DFT results

Within r2SCAN, SnAuCd (space group F-43m) (lattice fixed to that of AgAuSn) is found to have a mean distance to the nearest neighbour of 2.792 Å and a mean distance from the Cd site to its 4 nearest neighbours of 2.792 Å.

Hg₂CdMgSe₄ (space group Pm) (lattice fixed to that of MgCdHg₂S₄) was studied in HSE06, where its mean distance to the nearest neighbour equals 2.517 Å and its mean distance from the Se site to its 4 nearest neighbours equals 2.563 Å.

Within r2SCAN+D3(BJ), ZrS₂ (space group R-3m) (+1% (0001) biaxial strain, out-of-plane dimension fixed) is found to have a mean distance to the nearest neighbour of 2.572 Å, a shortest distance from S to its first shell of neighbours of 2.571 Å and a longest distance from S to its first shell of neighbours of 2.572 Å.

Within r2SCAN, Mg₅SSeTe₃ (space group R3m) (uniaxial strain ∥ [0001]: +1.6%, transverse dimensions constant) is found to have a mean distance to the nearest neighbour of 2.640 Å, a shortest distance from S to its first shell of neighbours of 2.463 Å and a longest distance from S to its first shell of neighbours of 2.612 Å.

Within r2SCAN, SnPd₃ (space group I4/mmm) (lattice fixed to that of Ni₃Sn) is found to have a mean distance to the nearest neighbour of 2.583 Å and a mean distance from the Pd site to its 12 nearest neighbours of 2.612 Å.

Within r2SCAN, karelianite (V₂O₃) (uniaxial strain ∥ [0001]: +2.4%, transverse dimensions constant) is found to have a mean distance to the nearest neighbour of 1.986 Å, a shortest distance from O to its first shell of neighbours of 1.986 Å and a longest distance from O to its first shell of neighbours of 2.080 Å.

Within HSE06, HfBi₂MgO₆ (space group R3) (under +3% shear between [11-20] and [0001]) is found to have a mean distance to the nearest neighbour of 2.071 Å, a shortest distance from O to its first shell of neighbours of 2.017 Å and a longest distance from O to its first shell of neighbours of 2.680 Å.

FeTi₃Co₄ (space group Im-3m) (lattice fixed to that of Co₄Mn₃Fe) was studied in r2SCAN, where its mean distance to the nearest neighbour equals 2.460 Å and its mean distance from the Ti site to its 8 nearest neighbours equals 2.460 Å.

Within r2SCAN, AuCa₂Sb (space group Fm-3m) (lattice fixed to that of Sr₂AuSb) is found to have a mean distance to the nearest neighbour of 3.416 Å and a mean distance from the Ca site to its 8 nearest neighbours of 3.416 Å.

Within rVV10, V₃Se₂ (space group I4/mmm) (lattice fixed to that of V₃Te₂) is found to have a mean distance to the nearest neighbour of 2.621 Å and a mean distance from the Se site to its 5 nearest neighbours of 2.634 Å.

PdTi (space group Pmma) (lattice fixed to that of TiAg) was studied in r2SCAN, where its mean distance to the nearest neighbour equals 2.793 Å and its mean distance from the Pd site to its 12 nearest neighbours equals 2.888 Å.

Within r2SCAN, Nb2AlC (space group R3m) (on the lattice of Nb2GaC) is found to have a mean distance to the nearest neighbour of 2.341 Å and a mean distance from the Al site to its 13 nearest neighbours of 3.013 Å.

Within r2SCAN, SnAuTi₄C₂ (space group P-6m2) (lattice fixed to that of V₄AuSnC₂) is found to have a mean distance to the nearest neighbour of 2.243 Å and a mean distance from the Ti site to its 3 nearest neighbours of 2.071 Å.

Within r2SCAN, NbRbF₃ (space group Pm-3m) (lattice fixed to that of RbVF₃) (remark: doubtful: the cells may be in different spin or electronic states, so their differences needn't come from the stated change) is found to have a mean distance to the nearest neighbour of 2.258 Å and a mean distance from the Nb site to its 6 nearest neighbours of 2.085 Å.

wolframite-type NiMoO4 (space group P2/c) (+2% biaxial strain in the (010) plane, other dimensions held) was studied in HSE06 (remark: not the ground state), where its mean distance to the nearest neighbour equals 1.859 Å, its shortest distance from Ni to its first shell of neighbours equals 2.074 Å and its longest distance from Ni to its first shell of neighbours equals 2.137 Å.

Within r2SCAN, BiLu₂AsO₈ (space group C2) (+2.4% (001) biaxial strain, out-of-plane dimension fixed) is found to have a mean distance to the nearest neighbour of 1.940 Å, a shortest distance from As to its first shell of neighbours of 1.721 Å and a longest distance from As to its first shell of neighbours of 1.721 Å.